Simulation summary

crystal & space group & theory & result \\
\hline
tetragonal La₂RhPd₃Ge₄ & P4̄m2 & r2SCAN & mean Bader atomic volume of lanthanum 21.4 Å^3; mean Bader atomic volume of rhodium 20.0 Å^3; mean Bader atomic volume of palladium 20.0 Å^3; mean Bader atomic volume of germanium 17.4 Å^3 \\
trigonal CaLaPt₂Si₂ & P3̄m1 & r2SCAN & mean Bader atomic volume of calcium 13.6 Å^3; mean Bader atomic volume of lanthanum 21.6 Å^3; mean Bader atomic volume of platinum 29.7 Å^3; mean Bader atomic volume of silicon 17.8 Å^3 \\
tetragonal Pt & I4/mmm & r2SCAN & mean Bader atomic volume of platinum 16.3 Å^3 \\
monoclinic Ta₂MoSeS₅ & Cm & r2SCAN+rVV10 & mean Bader atomic volume of tantalum 12.5 Å^3; mean Bader atomic volume of molybdenum 13.3 Å^3; mean Bader atomic volume of selenium 24.6 Å^3; mean Bader atomic volume of sulfur 22.4 Å^3 \\
orthorhombic Y₂AuAl & Amm2 & r2SCAN & mean Bader atomic volume of yttrium 17.5 Å^3; mean Bader atomic volume of gold 35.3 Å^3; mean Bader atomic volume of aluminum 27.1 Å^3 \\
orthorhombic La₂Pt₂Ga & Cmmm & r2SCAN & mean Bader atomic volume of lanthanum 22.0 Å^3; mean Bader atomic volume of platinum 25.3 Å^3; mean Bader atomic volume of gallium 26.2 Å^3 \\
orthorhombic CuS₃Br & Pmna & r2SCAN & mean Bader atomic volume of copper 14.0 Å^3; mean Bader atomic volume of sulfur 22.4 Å^3; mean Bader atomic volume of bromine 32.2 Å^3 \\
tetragonal Sr₂MgAg₄Sn₃ & P4̄m2 & r2SCAN & mean Bader atomic volume of strontium 20.9 Å^3; mean Bader atomic volume of magnesium 8.7 Å^3; mean Bader atomic volume of silver 27.6 Å^3; mean Bader atomic volume of tin 30.1 Å^3 \\
rhombohedral PaNI & R3̄m & r2SCAN+rVV10 & mean Bader atomic volume of protactinium 19.4 Å^3; mean Bader atomic volume of nitrogen 13.4 Å^3; mean Bader atomic volume of iodine 40.3 Å^3 \\
orthorhombic SmCoGe₂ & Cmcm & r2SCAN & mean Bader atomic volume of samarium 18.5 Å^3; mean Bader atomic volume of cobalt 14.1 Å^3; mean Bader atomic volume of germanium 19.7 Å^3 \\
hexagonal ZrCuIn & P6₃mc & r2SCAN & mean Bader atomic volume of zirconium 16.1 Å^3; mean Bader atomic volume of copper 17.8 Å^3; mean Bader atomic volume of indium 23.1 Å^3 \\
Mg5Ir & C2/m & r2SCAN & mean Bader atomic volume of magnesium 12.0 Å^3; mean Bader atomic volume of iridium 54.5 Å^3 \\
monoclinic Bi₂MgS₄ & C2/m & r2SCAN & mean Bader atomic volume of bismuth 23.2 Å^3; mean Bader atomic volume of magnesium 5.9 Å^3; mean Bader atomic volume of sulfur 29.6 Å^3 \\
Rb2Pt3ZrS6 & Fmmm & r2SCAN & mean Bader atomic volume of rubidium 28.6 Å^3; mean Bader atomic volume of platinum 21.4 Å^3; mean Bader atomic volume of zirconium 12.3 Å^3; mean Bader atomic volume of sulfur 27.1 Å^3 \\
triclinic Ag₂CuPuCl₈ & P1̄ & r2SCAN+U+rVV10 & mean Bader atomic volume of silver 18.5 Å^3; mean Bader atomic volume of copper 11.1 Å^3; mean Bader atomic volume of plutonium 18.3 Å^3; mean Bader atomic volume of chlorine 27.6 Å^3 \\
monoclinic EuGd₂BeO₅ & P2₁/c & r2SCAN & mean Bader atomic volume of europium 16.5 Å^3; mean Bader atomic volume of gadolinium 13.7 Å^3; mean Bader atomic volume of beryllium 1.3 Å^3; mean Bader atomic volume of oxygen 12.6 Å^3 \\
hexagonal BaSrPt₈B₂ & P6/mmm & r2SCAN & mean Bader atomic volume of barium 22.7 Å^3; mean Bader atomic volume of strontium 15.9 Å^3; mean Bader atomic volume of platinum 19.1 Å^3; mean Bader atomic volume of boron 6.3 Å^3 \\
rhombohedral TbAl₃ & R3̄m & r2SCAN & mean Bader atomic volume of terbium 17.7 Å^3; mean Bader atomic volume of aluminum 19.8 Å^3 \\
NaCdVO4 & Cmcm & r2SCAN & mean Bader atomic volume of sodium 8.6 Å^3; mean Bader atomic volume of cadmium 14.5 Å^3; mean Bader atomic volume of vanadium 7.6 Å^3; mean Bader atomic volume of oxygen 15.7 Å^3 \\
tetragonal ScAuGa₅ & P4/mmm & r2SCAN & mean Bader atomic volume of scandium 11.5 Å^3; mean Bader atomic volume of gold 23.3 Å^3; mean Bader atomic volume of gallium 18.3 Å^3 \\
tetragonal Sr₅Zn & P4/mmm & r2SCAN & mean Bader atomic volume of strontium 45.8 Å^3; mean Bader atomic volume of zinc 50.2 Å^3 \\
La5Tl3 & I4/mcm & r2SCAN & mean Bader atomic volume of lanthanum 28.5 Å^3; mean Bader atomic volume of thallium 41.2 Å^3 \\
trigonal BaMgZn₂Al₂ & P3̄m1 & r2SCAN & mean Bader atomic volume of barium 29.9 Å^3; mean Bader atomic volume of magnesium 6.6 Å^3; mean Bader atomic volume of zinc 28.0 Å^3; mean Bader atomic volume of aluminum 22.3 Å^3 \\
monoclinic CsBiMgSe₃ & P2₁/m & r2SCAN+rVV10 & mean Bader atomic volume of cesium 38.6 Å^3; mean Bader atomic volume of bismuth 24.3 Å^3; mean Bader atomic volume of magnesium 6.5 Å^3; mean Bader atomic volume of selenium 40.8 Å^3 \\